First-principles data

Cu at the Ru(0001)/O-terminated α-quartz SiO2(0001) coincidence interface (most stable site, one solute atom per 0.82 nm², matched at 13:4 surface cells, rotated by 13.9°, SiO2 strained by -0.9% and -0.9%) was studied in r²SCAN (remark: an idealized interface, with no sites tried inside the SiO2), where its distance from the Cu solute to the nearest O atom equals 1.99 Å, its distance from the Cu solute to the nearest Ru atom equals 2.48 Å, its distance from the Cu solute to the nearest Si atom equals 2.72 Å, its q_Bader of the Cu solute equals 0.29 e and its Voronoi cell volume of the Cu solute equals 13.2 Å³.